Formula & System & Theory & Total electron ionization (EI) cross-section maximum [Å²] \\
\hline
gaseous SnOCl2 & name: dichlorooxotin & binary-encounter-Bethe (BEB) theory on Hartree-Fock orbitals with an ωB97M-V threshold & 10.6 \\